Calculated properties

titanium cobalt silicide (TiCoSi) (No. 189), -3% biaxial strain in the (0001) plane
functional: PET-OMat-S (machine-learned potential)
atomic volume: 12.6 Å3/atom

WMoN2 (Pmma)
functional: r2SCAN meta-GGA
density of electronic states g(E) within roughly 0.2 eV on either side of the Fermi level: 0.415 states/eV per atom

yttrium indium nitride (YInN2) (No. 44)
functional: r2SCAN meta-GGA
CBM effective mass: 0.08 mₑ

indium aluminum phosphide (InAl3P4) (No. 156), +1% biaxial strain in the (11-20) plane
functional: DFT (PBE)
atomic volume: 22.5 Å3/atom

Al2PAs (No. 115), on the lattice of Ga2PAs
functional: DFT (PBE)
elastic tensor component C33: 113.0 GPa
elastic tensor component C44: 55.43 GPa
Poisson's ratio (Voigt–Reuss–Hill average): 0.254
longitudinal wave velocity of the polycrystalline aggregate: 6.635 km s⁻¹
transverse elastic wave velocity in the polycrystal: 3.810 km s⁻¹
Debye temperature from elastic wave velocities: 448.1 K

rubidium nickel oxide (Rb2Ni6O7) (No. 58)
functional: PBE+U
computed band gap on the k-point mesh, which may exceed the true gap (0 if below 0.1 eV): 1.65 eV

GeSiO4 (No. 173)
functional: r2SCAN meta-GGA
a: 5.076 Å
c: 8.884 Å
crystal density: 2.760 g/cm³
mean nearest-neighbour distance: 1.630 Å

hafnium tantalum silicide (HfTaSi2) (No. 166), +1% uniaxial strain along [11-20]
functional: DFT (PBE)
density of electronic states g(E) within roughly 0.2 eV on either side of the Fermi level: 0.528 states/eV per atom
average Fermi velocity: 4.755 10⁵ m/s

MoWSe2Te2 (No. 187)
functional: PBE+D3(BJ)
bulk modulus: 54 GPa

Pt-Ni-Al compound PtNiAl3 (No. 156)
functional: SevenNet-0 (machine-learned potential)
E_form: -0.81 eV atom⁻¹

Al-Cu compound Al2Cu (No. 164), +1% biaxial strain in the (0001) plane
functional: r2SCAN meta-GGA
min. optical phonon freq. at Γ (imag. as negative): 161.9 cm⁻¹

tantalum vanadium oxide (TaVO5) (No. 6), at 1.5 GPa
functional: DFT (PBE)
largest Ta–ligand distance in the first coordination shell: 2.136 Å
volumetric strain: -1.937 %